{"compound": "SiOCH model surface of methylated a-SiO2 (2.8 Si-CH3/nm², 1.4 OH/nm²)", "system": "reaction O-H* + AlMe2(OiPr) → O-AlMe(OiPr)* + CH4 (AlMe2(OiPr) = isopropoxodimethylaluminium), supercell area of 1.45 nm²", "method": "r2SCAN+rVV10", "remark": "this method missed its lab check on barriers; one patch of a glass that a learned potential made; the slab may have a lower form", "activation barrier relative to the adsorbed state [eV]": 0.71, "transition-state energy relative to the separated reactants [eV]": -0.75}
{"compound": "Cl-passivated Si0.5Ge0.5(001)-(2×1) strained to the Si lattice constant (−2.0%)", "system": "reaction H2(g) + Cl* → H* + HCl(g) (exchange with a surface group; the two bonds swap partners) at a surface Si atom, surface supercell of 2.36 nm²", "method": "rev-vdW-DF2//r2SCAN+rVV10", "remark": "not checked against measurements; one random arrangement of the alloy", "Ea from the adsorbed state [eV]": 1.90, "transition-state energy relative to the separated reactants [eV]": 1.86, "reverse activation barrier measured from the adsorbed final state [eV]": 1.28}
{"compound": "otherwise H-terminated Si(001)-(2×1) with rebonded SB steps", "system": "reaction GeH4(g) → GeH3* + H* (dissociative adsorption) at two neighbouring rebonded atoms at a step's foot (bare Si and bare Si), surface supercell of 4.73 nm²", "method": "HSE06-D3(BJ)//r2SCAN+rVV10", "remark": "r2SCAN+rVV10 missed its lab check on barriers", "Ea from the adsorbed state [eV]": 0.04, "transition-state energy relative to the separated reactants [eV]": -0.24, "effective energy barrier (largest climb from any state to any later state on the path) [eV]": 0.04}